With DD-PBE0 on HSE06 geometries, we obtain for rhodium substituting for zirconium (RhZr) in baddeleyite (zirconia) (charge 0, spin 1/2, about C1 symmetry, nucleus: Zr with 7 O at 2.07 to 2.27 Å, 3.61 Å from the atom with the most spin) (remark: hardly checked against measurements for such a metal; the isotropic part lacks core polarization) an axial hyperfine parameter b of ⁹¹Zr (defined by A∥ = a + 2b) of -1.07 MHz.